Task: estimate the PBEsol result for the band of the antisymmetric Hf-N stretch of N bonded to two C and Hf (mixed with the rock of CH3 bonded to N; symmetric N-C stretch of CH3 bonded to N; one mode per cell) at the reacting site after the step Mg-O-H* + Hf(NMe2)4 → Mg-O-Hf(NMe2)3* + HNMe2 (earlier: MgCp2 binds at O-H and loses Cp as CpH, then H2O replaces the grafted group's Cp with OH, releasing CpH) on α-cristobalite SiO2(101) with 4.9 single silanols per nm² (1.6 nm² cell) (remark: not checked against measurements; the product may have lower forms).
Answer: IR intensity per cell with the field normal to the surface 1.0 km/mol